Simulation summary

In-Ga-Zn oxide (amorphous, 1:1:2 metal atomic ratio), In atom (bonded to 6 O at 2.09 to 2.26 Å), quenched structure 2, no defects / r2SCAN (remark: such values missed their lab check, which had only other elements; a learned potential made the glass; the sign means little, as η is near 1) / ¹¹⁵In quadrupolar coupling constant C_Q: -216 MHz / asymmetry ηQ of the quadrupole coupling tensor: 0.98
amorphous Si₃N₄ surface with 4.3 NH₂ nm⁻² and 4.3 NH nm⁻², RuO4 adsorbed on a full inhibitor layer of butyltrihydroxysilane (bound by Si(nBu)(OH)3 + NH2* → SiC4H11O3* + NH3; 3.4 per nm²), less one molecule per cell,, 10 Pa gas pressure, 1.16 nm² cell / transition-state theory on r2SCAN+rVV10 (remark: not checked against measurements; one patch of a glass that a learned potential made; the reference layer relaxed to a lower form; the slab has a lower form; with estimated vibrations) / log10(equilibrium coverage) of the molecularly adsorbed species at 250 °C, as a fraction of sites and with reactions neglected: -4.2
tetragonal tantalum nitride Ta₄N₅ [No. 87], interstitial Cu / RPBE on r2SCAN geometries (remark: not checked against measurements) / solution energy of Cu relative to bulk Cu: 2.72 eV
zinc-blende BP, In replacing B, charge-neutral / r2SCAN + T-matrix and Boltzmann transport (remark: this method missed its lab check; rough, as it's largely extrapolated to long waves) / phonon thermal conductivity at 300 K and a defect density of 1 × 10²¹ cm⁻³: 38.0 W/mK
In-Ga-Zn oxide (amorphous, 3:1:1 metal atomic ratio), O atom (neighbours Ga at 1.94 Å (which has 4 O), In at 2.07 Å (4 O), In at 2.19 Å (6 O), In at 2.30 Å (6 O)), defect-free, melt-quenched sample 2, broadened by 1 eV, energy scale aligned to the experimental peak of ZnO / r2SCAN with a full core hole (remark: not checked against measurements; a learned potential made the glass) / cross section at the 1st of 2 maxima in the O K-edge NEXAFS spectrum: 1.04 Mb / oxygen K-edge photoabsorption cross section at peak 2 of 2: 0.87 Mb
shorted metal-ferroelectric-metal structure of Pca2_1 Hf₀.₅Zr₀.₅O₂(111) with Ru(0001) as top and bottom electrodes, 6 cation planes thick, ordered alloy, hcp Ru strained to fit the film, abrupt single-domain model, polarization counted from cubic fluorite, with Y in place of all the outermost cations and 1/2 O removed for each outermost cation at its top interface / LDA on r2SCAN+rVV10 geometries (remark: not checked against measurements) / ΦBn(P↑) − ΦBn(P↓), averaged over both interfaces: -0.33 eV / energy per unit area for upward polarization relative to downward: -0.16 J/m2
the gas-phase reaction TaF4(NH2) → TaF4 + NH2 / a collision-limit estimate on r2SCAN-D4//PBE0-D3(BJ) (remark: not checked against measurements) / log10 k∞ (s⁻¹), upper bound, 200 °C: -25.3 / log10 k∞ (s⁻¹), upper bound, 300 °C: -17.7 / log10 k∞ (s⁻¹), upper bound, 400 °C: -12.3
amorphous In-Ga-Zn oxide (In:Ga:Zn = 4:1:1), Ga atom (bonded to 4 O; to 5 O without the defect; 2.35 Å from the defect) at an O vacancy holding two H (charge 0; as two H on metals; the missing O was bonded to 3 In and 1 Ga; nearest metals In at 2.2 Å, In at 2.2 Å, In at 2.2 Å, Ga at 2.3 Å and In at 3.1 Å) / r2SCAN (remark: such values missed their lab check; a learned potential made the glass) / ⁷¹Ga quadrupolar coupling constant C_Q: 13.0 MHz / asymmetry ηQ of the quadrupole coupling tensor: 0.72
Br⁻ + CdBr⁺ ion-pair channel of gas-phase CdBr₂ under electron impact / PBE0-D3(BJ)//ωB97X-D3(BJ) (remark: not checked against measurements) / reaction threshold energy from thermochemistry at 0 K: 8.58 eV
N2 adsorbed on Si-terminated tetragonal WSi2(112) / RPBE//rev-vdW-DF2 (remark: the same calculation in rev-vdW-DF2 missed its lab check) / binding energy to the surface (negative if bound): 0.06 eV / formation energy ΔEf with respect to gaseous NH₃ and H₂: 1.67 eV
CH₂CCH₂/NiSi₂(111) (Si-terminated) / optB88-vdW//rev-vdW-DF2 (remark: the same calculation in rev-vdW-DF2 missed its lab check on binding energies) / Gibbs adsorption energy within the harmonic approximation at 200 °C and 10 Pa: -0.58 eV / Gibbs adsorption energy within the harmonic approximation at 300 °C and 10 Pa: -0.30 eV / Gibbs adsorption energy within the harmonic approximation at 400 °C and 10 Pa: -0.02 eV
sphalerite-structure AlN:Er (8.33 at.% of cations), fully relaxed, single Al₄₄Er₄N₄₈ SQS / r2SCAN+rVV10 (remark: not checked against measurements) / ΔE vs. wurtzite (B4): 59.7 meV per formula unit
hydroxylated monoclinic HfO2(-111), with 2.3 terminal OH and 2.3 bridging OH per nm², band of the Hf-Cl stretch of Cl bonded to Hf (one mode per cell) at the reacting site after the step (O)2HfCl2* + H2O → (O)2HfCl(OH)* + HCl (earlier: HfCl4 binds at O-H and loses Cl as HCl, then the grafted group loses Cl as HCl to another O-H), 1.3 nm² cell / PBEsol (remark: not checked against measurements; the product may have lower forms; less sure, as it couples to atoms that were held; rough, from few k-points) / in-plane IR intensity per cell (x + y): 200 km/mol
the gas-phase ion-pair formation e⁻ + Rh(MeCp)(C4H6) → Rh(MeCp)⁻ + 1,3-C4H6⁺ + e⁻, ligand: butadiene / ωB97M-V//ωB97X-D3(BJ) (remark: not checked against measurements; the double hybrid and the other functionals disagree) / reaction threshold energy from thermochemistry at 0 K: 11.38 eV
amorphous InGaZnO4, Zn atom (neighbours O at 1.89, 1.94, 1.95 and 1.99 Å; nearest metal Zn at 2.90 Å; 2.52 Å from the defect) at interstitial H (charge +1; as a hydroxyl; nearest metals In at 2.4 Å, Zn at 2.5 Å, Zn at 2.6 Å, In at 2.6 Å and Ga at 2.7 Å) / HSE06 ΔSCF on r2SCAN geometries (remark: not checked against measurements; a learned potential made the glass; without the cell's charged background, about 0.2 eV higher per unit of positive charge) / Zn 2p chemical shift in binding energy, referenced to the average of all Zn sites in the defect-free film: 0.31 eV
gaseous SiF4(NHMe2), name: (dimethylamine)tetrafluorosilicon / ωB97M-V//ωB97X-D3(BJ) (remark: not checked against measurements; the ion is at best metastable; a dipole-bound anion wouldn't show in this basis) / adiabatic electron affinity (optimised anion fragmented but still loosely held together): -0.61 eV